monoclinic HfO₂, oxygen-site arsenic, threefold O site, charge +1, As relaxed off the site, like an interstitial beside a vacancy, no free-carrier scattering, 1e20 defects/cm³, 300 K, relaxation-time approximation by r²SCAN + T-matrix and Boltzmann transport (remark: this method missed its lab check on dopants that give free carriers; the defect's scattering is probably a little low; the host's anharmonic force constants fit less well than usual) -> frequency up to which the spectral thermal conductivity integrates to 50% of κ_lat 2.2 THz, phonon mean-free-path threshold below which 50% of heat conduction occurs 27 nm
zinc-blende CdTe in F-43m, Pb on Cd's site, net spin 0 μB at charge +2 and 1 μB at charge +1 by HSE06 (remark: such energies were too low in their lab check) -> vertical optical emission energy, conduction band to defect, charge +2 before capture 1.16 eV, Franck-Condon photoionization energy for hole release from charge +2 0.36 eV
hydroxylated α-Al2O3(0001), with 5.1 terminal OH and 5.1 bridging OH per nm², Hf atom (in C9H24HfN3; bonded to 3 N, and to O of the surface) of the adsorbed product of the step O-H* + Hf(NEtMe)4 → O-Hf(NEtMe)3* + HNEtMe, coverage 0.73 per nm² by r²SCAN ΔSCF on r²SCAN+rVV10 geometries (remark: not checked against measurements; the product may have lower forms; less sure for a transition metal in a compound) -> Hf 4f7/2 binding energy minus that of Hf coordinated to 4 N in gas-phase TEMAHf -0.20 eV, initial-state part of the Hf 4f7/2 binding-energy shift relative to Hf bonded to 4 N in gaseous Hf(NEtMe)4 0.24 eV, core-hole screening contribution to the Hf 4f7/2 BE shift, referenced to Hf bonded to 4 N in gaseous tetrakis(ethylmethylamino)hafnium -0.44 eV
bare Ir(111) surface, band of the Ir-Si stretch of Si bonded to three C and Ir (mixed with the skeletal bend at Si bonded to three C and Ir; one mode per cell) at the reacting site after the step SiHMe3 → SiMe3* + H*, 1.0 nm² cell by r²SCAN+rVV10 (remark: such values missed their lab check in r2SCAN+rVV10; the product may have lower forms) -> wave number (harmonic) 311 cm⁻¹, ν̃_harm with H replaced by ²H 284 cm⁻¹
amorphous In-Ga-Zn oxide (In:Ga:Zn = 3:1:1), O atom (bonded to 3 In and 1 Zn; 3.44 Å from the defect) at an O vacancy (charge +2; the missing O was bonded to 3 In and 1 Zn; nearest metals In at 2.5 Å, In at 2.6 Å, Zn at 2.7 Å, In at 2.9 Å and In at 3.4 Å) by r2SCAN (remark: not checked against measurements; a learned potential made the glass; without the cell's charged background, about 0.2 eV higher per unit of positive charge; with the core hole its sign may differ) -> initial-state O 1s core-level binding energy shift relative to the O average in the defect-free film 0.87 eV, O 1s BE shift (initial state only, same atom, defective minus pristine) 0.48 eV
Ga(CH₃)I₂ + HI → GaI₃ + CH₄ (gas-phase protonolysis) by transition-state theory with Eckart tunneling on PW6B95-D3(BJ)//ωB97X-D3(BJ) (remark: the same calculation in ωB97M-V missed its lab check on rates) -> log10 of the bimolecular rate constant in cm³/(molecule·s) at 100 °C (high-pressure limit) -20.8, log10 of the bimolecular rate constant in cm³/(molecule·s) at 200 °C (high-pressure limit) -19.4, log10 of the bimolecular rate constant in cm³/(molecule·s) at 300 °C (high-pressure limit) -18.5, log10 of the bimolecular rate constant in cm³/(molecule·s) at 400 °C (high-pressure limit) -17.8
gaseous BMe2(NMe3), name: dimethyl(trimethylamine)boron by binary-encounter-Bethe (BEB) theory on G0W0 levels//ωB97X-D3(BJ) (remark: not checked against measurements) -> total electron-impact ionization cross section Q_ion(50 eV) 20.6 Å², total electron-impact ionization cross section Q_ion(70 eV) 21.4 Å², total electron-impact ionization cross section Q_ion(100 eV) 20.5 Å², total electron-impact ionization cross section Q_ion(200 eV) 16.0 Å², total electron-impact ionization cross section Q_ion(500 eV) 9.20 Å², total electron-impact ionization cross section Q_ion(1000 eV) 5.54 Å²
amorphous 2:1:3 indium-gallium-zinc oxide, O atom (bonded to 1 In, 1 Ga and 1 Zn; 2.97 Å from the defect) at an O vacancy holding one H (charge +1; as H on metal; the missing O was bonded to 2 In and 2 Zn; nearest metals Zn at 2.0 Å, In at 2.3 Å, In at 2.3 Å, Zn at 3.0 Å and Zn at 3.1 Å) by r2SCAN (remark: such values missed their lab check; a learned potential made the glass) -> oxygen-17 quadrupolar coupling C_Q 5.18 MHz, quadrupolar asymmetry parameter ηQ 0.45
near-interface H interstitial in Al₂O₃/Ge(001), 7.0 Å into the Ge from interface 2, the lower (001) face of Ge against Al2O3, bonded to 2 Ge at charge +1, bonded to 1 Ge at charge -1 by HSE06 (remark: one site in one model; a metastable level; this method missed its lab check; includes rebonding) -> configuration coordinate displacement ΔQ for the 0/-1 transition 9.9 amu^½ Å
HfSi₂ (hafnium silicide) in Cmcm, freestanding 0.58-nm-diameter nanowire oriented along the [001] direction, 6 atoms per repeat, as Hf2Si4 by PBEsol + non-self-consistent spin-orbit coupling on rescaled r²SCAN geometries -> DOS at EF 0.779 states/(eV atom)
amorphous InGaO_x (In/Ga = 1/2), Ga atom (bonded to 5 O; 3.10 Å from the defect) at interstitial H (charge +1; as a hydroxyl; nearest metals Ga at 2.3 Å, In at 2.7 Å, Ga at 3.1 Å, In at 3.3 Å and Ga at 3.3 Å) by HSE06 on r²SCAN geometries (remark: such values missed their lab check; a learned potential made the glass) -> C_Q(⁷¹Ga) -22.4 MHz
isolated Zr adatom on the bare Si–O–Si-reconstructed α-quartz SiO₂(0001) slab by transition-state theory on HSE06//r²SCAN+rVV10 with r²SCAN+rVV10's prefactor (remark: the same calculation in r2SCAN+rVV10 missed its lab check on barriers; only a scale, as the barrier is under 3 kT) -> rate constant k_hop(25 °C) per path, easiest direction 1.8e+12 s⁻¹, rate constant k_hop(100 °C) per path, easiest direction 2e+12 s⁻¹, rate constant k_hop(250 °C) per path, easiest direction 2.3e+12 s⁻¹, rate constant k_hop(400 °C) per path, easiest direction 2.5e+12 s⁻¹
pristine Pt(111), N atom (in C2H6N; bonded to 2 C, and to 2 Pt of the surface) of the adsorbed product of the step Hf(NMe2)4 → Hf(NMe2)3* + NMe2*, coverage 0.94 per nm² by r²SCAN+rVV10 (remark: the program warned about the relaxation's electronic state; the product may have lower forms) -> N-C bond distance 1.47 angstrom, shortest N(adsorbate)–Pt(surface) bond length 2.09 angstrom, longest N–Pt bond length to the surface 2.12 angstrom, height relative to the topmost heavy atom of the surface before adsorption 1.8 angstrom
sublimation Ti2(C5Me5)2F6(s) → Ti2(C5Me5)2F6(g), molecular crystal, space group P21/c, 6 formula units per primitive cell by rev-vdW-DF2 (remark: this method missed its lab check on differences between like compounds; this functional's sublimation energies depend on the pseudopotentials) -> static sublimation energy without vibrational contributions 146.4 kJ mol⁻¹, Δ_subH at 298 K (approximated by static Δ_subE − 2RT) 141.4 kJ mol⁻¹, E_coh (relative to isolated molecules at the in-crystal geometry) 152.1 kJ mol⁻¹, molecular relaxation energy (gas-phase minimum minus isolated molecule at its crystal geometry) -5.7 kJ mol⁻¹
NiSi₂ (nickel silicide) in Fm-3m, vacancy-mediated migration of chromium, on Ni's site, paired with a vacancy of Ni by PBEsol on r²SCAN geometries (remark: not checked against measurements) -> impurity–vacancy binding energy (positive if attractive) 0.05 eV
amorphous InZnO_x (In/Zn = 1/2), Zn atom (bonded to 4 O; 3.07 Å from the defect) at an O vacancy with one H 2.5 Å away (charge -1; as H on metal; the missing O was bonded to 1 In and 3 Zn; the metals nearest to the vacant site are In at 1.6 Å, Zn at 1.8 Å, Zn at 1.8 Å, Zn at 2.1 Å and In at 3.4 Å) by r2SCAN (remark: such values missed their lab check; a learned potential made the glass; it may ionize in a larger cell; metals trap two of the electrons, and in HSE06 such forms are almost never as stable as charge +1) -> C_Q(⁶⁷Zn) 15.0 MHz, quadrupolar asymmetry parameter ηQ 0.42
GaSe-type Ga₂SeTe bilayer (upper layer Te-Ga-Ga-Se, lower layer Se-Ga-Ga-Te, from the bottom) sliding from AbbA BccB to AbbA CaaC stacking, sites lettered from the bottom, anions in capitals by r²SCAN+rVV10 (remark: not checked against measurements) -> shear domain wall energy γDW from the Frenkel-Kontorova model 0.668 eV/nm, tensile domain wall energy (Frenkel-Kontorova model) 1.085 eV/nm, width of a tensile stacking boundary according to the Frenkel-Kontorova model 7.08 nm
Ni in Fm-3m, freestanding 0.87-nm-diameter nanowire oriented along the [110] direction, 14 atoms per repeat, 300 K, current along the wire, by projection on atomic spheres by PBEsol -> ballistic conductance projected onto the under-coordinated atoms, normalised to the total 74.0 %
amorphous In-Ga-Zn oxide (In:Ga:Zn = 1:2:1), Ga atom (neighbours O at 1.84, 1.86, 1.94, 2.11 and 2.17 Å; nearest metal Ga at 2.87 Å; 3.05 Å from the defect) at an O vacancy (charge +2; the missing O was bonded to 1 In and 2 Ga; nearest metals In at 2.4 Å, Ga at 2.4 Å, Zn at 2.7 Å, Zn at 2.8 Å and Zn at 3.0 Å) by r²SCAN ΔSCF (remark: not checked against measurements; a learned potential made the glass; without the cell's charged background, about 0.2 eV higher per unit of positive charge) -> Ga 2p binding energy relative to the average for gallium in the defect-free film 0.07 eV
C diffusion along the coincidence interface of Rh(111) with bcc Ta(110), matched at 6:5 surface cells, rotated by 19.5°, Ta strained by -0.4% and -2.4% by RPBE (remark: the same calculation in r2SCAN missed its lab check; an idealized interface; metastable, as the host can rebuild around the defect) -> ΔE_sub of C relative to the most stable C state there 1.89 eV
amorphous InGaZnO₄ with a surface OH density of 6.9 nm⁻², C atom (in C6H16N2Zr; bonded to 2 H, N and C; one of 2 alike) of the adsorbed product of the step O-H* + O-Zr(NEtMe)3* → (O)2Zr(NEtMe)2* + HNEtMe (earlier: Zr(NEtMe)4 binds at O-H and loses NEtMe as HNEtMe), coverage 0.86 per nm² by PBEsol ΔSCF on r²SCAN+rVV10 geometries (remark: its lab check passed, but had no case like this; one small patch, and a learned potential made the glass; the surface is metastable, as it has a lower form; the product may have lower forms) -> C 1s BE (vs. E_vac of the adsorbate-free surface, one-point calibration to experiment) 290.22 eV
amorphous GaZnO_x (Ga/Zn = 2/1), Ga atom (bonded to 4 O; 3.67 Å from the defect) at an O vacancy with one H 2.2 Å away (charge -1; as H on metal; the missing O was bonded to 2 Ga and 1 Zn; the metals nearest to the vacant site are Ga at 1.2 Å, Zn at 1.9 Å, Ga at 2.4 Å, Ga at 2.7 Å and Zn at 3.1 Å) by r2SCAN (remark: not checked against measurements; a learned potential made the glass; metals trap two of the electrons; without the cell's charged background, about 0.2 eV higher per unit of positive charge; with the core hole its sign may differ) -> initial-state Ga 1s core-level binding energy shift relative to the Ga average in the defect-free film -0.17 eV, Ga 1s BE shift (initial state only, same atom, defective minus pristine) -0.15 eV
IrSi (iridium silicide) in Pnma, P bound to the Si vacancy, P next to 6 Ir and 2 Si by RPBE on rescaled r²SCAN geometries (remark: not checked against measurements; the lowest interstitial has a host atom off its site, which may take a high barrier to reach; in the undisturbed crystal it would dissolve less, bind to vacancies more strongly and perhaps move faster) -> interstitial P–vacancy binding energy without zero-point correction (positive = attractive) 4.82 eV, Eb(P–vacancy) for interstitial P (positive = bound, incl. r²SCAN ZPE) 4.83 eV
AlH(CH₃)₂* → AlH(CH₃)* + CH₃* over IrAl(110) terminated by Al and Ir, CH₃ precoverage 7.8 nm⁻², 1.02 nm² cell by r²SCAN+rVV10//rev-vdW-DF2 (remark: the same calculation in rev-vdW-DF2 missed its lab check on clean surfaces' barriers; the saddle has no imaginary mode on a rigid slab; the surface itself rearranges; the layer rearranges into a higher form than its reference, and a lower one may exist; any barrier to entering the layer is left out) -> transition-state energy relative to the gas-phase reactant 1.05 eV
reactant complex of the gas-phase ligand exchange Ta((CH3)3CN)(N(CH3)2)3 + AlH(CH3)2 → TaH((CH3)3CN)(N(CH3)2)2 + Al(N(CH3)2)(CH3)2, singlet by PW6B95-D3(BJ)//ωB97X-D3(BJ) (remark: not checked against measurements) -> enthalpy relative to the separated reactants at 298 K -163.1 kJ mol⁻¹
clean (100) surface of TiN, surface Ti atom (bonded to 5 N, and to S of the adsorbate; level with the adsorbate-free surface's top heavy atom) beside reacted SOCl2 (split into OS (on Ti) and 2 × Cl (on Ti)), coverage 0.86 per nm² by r²SCAN+rVV10 (remark: other products may be lower) -> min. Ti-N bond distance 2.11 angstrom, distance from Ti to its farthest bonded N neighbor 2.18 angstrom, distance from surface Ti to the bonded S atom of the adsorbate 2.41 angstrom
gaseous HNsBu2, name: di-sec-butylamine by binary-encounter-Bethe (BEB) theory on G0W0 levels//ωB97X-D3(BJ) (remark: not checked against measurements) -> total electron-impact ionization cross section Q_ion(10 eV) 0.219 Å², total electron-impact ionization cross section Q_ion(12 eV) 0.629 Å², total electron-impact ionization cross section Q_ion(15 eV) 3.11 Å², total electron-impact ionization cross section Q_ion(20 eV) 9.04 Å², total electron-impact ionization cross section Q_ion(30 eV) 17.8 Å², total electron-impact ionization cross section Q_ion(50 eV) 24.8 Å²
saddle point for H migration into the Ru(10-11) surface, the most weakly bound atom of an adsorbed layer of 15.1 H atoms/nm² (10 per cell), with the others left on the surface, between its most stable site on the surface and that up to 2.15 Å deep by rev-vdW-DF2 (remark: the saddle leads to a state with another adatom moved) -> h_H above the clean-surface top atomic plane -0.11 angstrom, shortest d(H–Ru) 1.64 angstrom, shortest distance from the H atom to another H atom 2.07 angstrom, d(H–H) to the nearest other atom of the adlayer 2.07 angstrom, AIM atomic charge q_H -0.23 e
β-Ga₂O₃ in C2/m, gallium-site iron next to gallium-site zirconium, charge +1, spin 5/2, on the Ga site with 6 O at a mean 2.00 Å and the Ga site with 6 O at a mean 2.00 Å, about C1 symmetry, nucleus: O with 3 Ga at 1.87 to 2.10 Å and 1 Fe at 2.05 Å, 2.05 Å from the atom with the most spin by PBEsol on HSE06 geometries -> isotropic ¹⁷O hyperfine constant A_iso -9.90 MHz, anisotropic part b of the ¹⁷O hyperfine interaction (A∥ = a_iso + 2b) -2.99 MHz, ¹⁷O CQ -2.54 MHz, net spin within the atom's Voronoi cell 0.107 electrons
WC (tungsten carbide) in P-6m2, rhodium impurity atoms dissolved, rich limits set by the pure elements or spontaneous vacancies, ignoring other compounds by RPBE on r²SCAN geometries (remark: the same calculation in r2SCAN missed its lab check) -> activation energy for W-vacancy-mediated diffusion at equilibrium under W-rich conditions, referenced to the most stable site 9.28 eV, equilibrium Ea for W-vacancy-assisted diffusion from the ground-state site, C-rich 8.87 eV
CHCN* fragmentation step giving CH* + CN* on a HfN(100) slab with an Hf/N mixed termination by harmonic transition-state theory on rev-vdW-DF2 (remark: this method missed its lab check on barriers; the barrier may be too low, as DFT didn't follow the whole path) -> log10 of the forward rate constant in s⁻¹ at 200 °C -13.2, log10 of the forward rate constant in s⁻¹ at 300 °C -8.6, log10 of the forward rate constant in s⁻¹ at 400 °C -5.3, log₁₀(k_−1/s⁻¹), reverse step, per site with θ = 1 for each reacting adsorbate, T = 300 °C 2.3
pristine Cu(111), Ge atom (in GeH3; bonded to 3 H, and to 3 Cu of the surface) of the adsorbed product of the step GeH4 → GeH3* + H*, coverage 1.14 per nm² by r²SCAN on r²SCAN+rVV10 geometries (remark: the product may have lower forms) -> ground-state Bader charge of Ge 0.78 e, final-state partial charge on Ge from Bader analysis, including the charge of the core hole 0.67 e, extra electrons in the adsorbate's Bader volumes with the core hole relative to the ground state (overestimate of charge transfer) 0.81